Calculated properties

We ran ωB97X-D3(BJ) on the gas-phase insertion ScCp2Cl + SiH2 → Sc(SiH2Cl)Cp2 (remark: the bond is only partly broken in the product) and found that its interatomic distance of the former Sc–Cl bond in the product is 2.62 Å, its product Mayer bond order for the broken scandium–chlorine bond is 0.47, its Sc-Si distance in the product (new bond) is 2.63 Å, its Mayer bond order of the product's new scandium–silicon bond is 0.70, its Si-Cl distance in the product (new bond) is 2.22 Å and its Mayer bond order of the product's new silicon–chlorine bond is 0.75.